First-principles data

* Ta6Ni7Ir2Pt5 (space group C2/m): DFT (r2SCAN) density 16.74 g/cm³, cohesive energy 6.69 eV/atom, states at Fermi level 0.42 per eV per atom
* LaMo4N5 (space group P4/mmm, No. 123), NM calculation: DFT (r2SCAN) density 7.94 g/cm³, cohesive energy 5.85 eV/atom, states at Fermi level 0.28 per eV per atom
* NaCaBiO3 (space group P31, No. 144): r2SCAN+rVV10 density 6.17 g/cm³, energy above competing phases 29 meV/atom, cohesive energy 4.49 eV/atom
* KOsO4 (space group I41/a, No. 88): DFT (r2SCAN) density 4.78 g/cm³, energy above competing phases -33 meV/atom, cohesive energy 4.79 eV/atom
* LuAgTe2 (space group P-421m, No. 113): r2SCAN+rVV10 density 7.91 g/cm³, energy above competing phases 4 meV/atom, cohesive energy 4.16 eV/atom [observed: LuAgTe2 (trigonal, CuScS2 type, P3m1): density = 8.06 g/cm³ (X-ray)]
* KCuTe (space group P4/nmm, No. 129): DFT (r2SCAN) density 4.69 g/cm³, energy above competing phases 80 meV/atom, cohesive energy 2.96 eV/atom
* Chevrel LiMo6Se8: DFT (r2SCAN) density 6.43 g/cm³, energy above competing phases 19 meV/atom, cohesive energy 4.40 eV/atom, states at Fermi level 0.59 per eV per atom
* LiLu5Ti2O12 (space group P21/c, No. 14): r2SCANh density 8.51 g/cm³
* Sc3Hg4Si (space group Immm, No. 71): DFT (r2SCAN) density 9.16 g/cm³, energy above competing phases 148 meV/atom, cohesive energy 2.66 eV/atom, states at Fermi level 0.48 per eV per atom
* rock-salt YS (space group Fm-3m): r2SCAN+D4 density 4.80 g/cm³, states at Fermi level 0.443 per eV per atom [observed: density = 4.92 g/cm³ (cubic)]
* ThSc2Hf6 (space group C2/m, No. 12), NM calculation: DFT (r2SCAN) density 10.84 g/cm³, cohesive energy 5.73 eV/atom, states at Fermi level 0.855 per eV per atom
* Na2CoP2O7 (space group P-1, No. 2): DFT (r2SCAN) density 3.36 g/cm³, energy above competing phases 24 meV/atom, cohesive energy 5.01 eV/atom
* N2S3Cl2 (space group P21): r2SCAN+D4 density 2.18 g/cm³
* AsCl2F (space group P21/m, No. 11): r2SCAN+D4 density 2.60 g/cm³, energy above competing phases 32 meV/atom
* U4BeSi3 (space group I4/mcm, No. 140): DFT (r2SCAN) density 11.48 g/cm³, cohesive energy 5.21 eV/atom, states at Fermi level 1.04 per eV per atom
* α-LiPrW2O8: hybrid DFT (HSE06) density 6.73 g/cm³, energy above competing phases 1 meV/atom
* IrTeI (space group P21/m): r2SCAN+D3 density 8.88 g/cm³, energy above competing phases 43 meV/atom
* CaB2O4 (space group I-4, No. 82): DFT (r2SCAN) density 3.16 g/cm³, energy above competing phases 99 meV/atom, cohesive energy 6.49 eV/atom [observed: CaB2O4 (calciborite, Pccn): density = 2.885 g/cm³ (X-ray density)]
* Mg(ClO4)2 (space group P21/c, No. 14): r2SCAN+rVV10 density 2.59 g/cm³, energy above competing phases 70 meV/atom, cohesive energy 3.06 eV/atom [observed: density = 2.6 g/cm³ (298 K)]
* Mn2FeGaO6 (space group R3, No. 146): r2SCAN+U density 5.48 g/cm³, energy above competing phases 58 meV/atom
* LuNi2Tl (space group Fm-3m, No. 225): DFT (r2SCAN) density 12.59 g/cm³, energy above competing phases 150 meV/atom, cohesive energy 4.13 eV/atom, states at Fermi level 0.57 per eV per atom
* ThAsTe (space group P21/c): DFT-PBE density 8.66 g/cm³, energy above competing phases 13 meV/atom, cohesive energy 5.06 eV/atom, states at Fermi level 0.20 per eV per atom
* K2NaFeF6 (space group Fm-3m): r2SCAN+U density 3.16 g/cm³
* CaCdSn (space group P-62m, No. 189): DFT (r2SCAN) density 5.67 g/cm³, energy above competing phases 14 meV/atom, cohesive energy 2.72 eV/atom, states at Fermi level 0.11 per eV per atom
* Mn2CrO4 (space group Imma): r2SCAN+U density 4.89 g/cm³, energy above competing phases 19 meV/atom
* LiCaSn (space group P-6m2, No. 187): DFT (r2SCAN) density 3.67 g/cm³, energy above competing phases -4 meV/atom, cohesive energy 2.95 eV/atom, states at Fermi level 0.34 per eV per atom
* ZnBeTe2 (space group P-4m2, No. 115): r2SCAN+rVV10 density 5.43 g/cm³, energy above competing phases 18 meV/atom, cohesive energy 3.12 eV/atom
* CsIF (space group R-3m, No. 166): r2SCAN+rVV10 density 3.94 g/cm³, cohesive energy 2.97 eV/atom
* NaAgAl2Te4 (space group I-4): r2SCAN+rVV10 density 4.53 g/cm³, energy above competing phases 30 meV/atom, cohesive energy 3.30 eV/atom
* 1T-TiTe2: rev-vdW-DF2 density 6.32 g/cm³, states at Fermi level 0.52 per eV per atom [observed: density = 6.26 g/cm³ (CdI2 type, X-ray diffraction)]
* YNiPt (space group P63/mmc): DFT (r2SCAN) density 10.04 g/cm³, energy above competing phases 90 meV/atom, cohesive energy 5.64 eV/atom, states at Fermi level 0.35 per eV per atom
* MnPtO2 (space group C2/m, No. 12): DFT (r2SCAN) density 10.19 g/cm³, cohesive energy 5.05 eV/atom, states at Fermi level 0.125 per eV per atom